crystal, system, functional, CQ(⁶⁹Ga) [MHz], ∫(ρ↑ − ρ↓) dV over the atom's Voronoi cell [electrons]
GaN, "Fe-Ge pair (Fe(Ga)–Ge(Ga)), charge +1, spin 5/2, about Cs symmetry, nucleus: Ga with 4 N at 1.94 to 1.95 Å, 3.19 Å from the atom with the most spin, mean of 2 alike", DD-PBE0 on HSE06 geometries, -2.73, 0.011